Formula	Symmetry	Functional	Largest normal-mode wavenumber at the simulation cell's Brillouin-zone center [1/cm]	Alloy formation enthalpy from the F-43m parent compounds GaAs and GaSb [meV/atom]
Ga8Sb5As3	I-4m2	r²SCAN	239.6	34.27